Calculated properties

[r2SCAN+rVV10 shifted to the HSE06 gap] C9H6N2O (P-1): refractive index at 589 nm (at 29° from a) = 1.60, refractive index at 589 nm (at 43° from c) = 1.80, refractive index at 589 nm (at 35° from b) = 1.99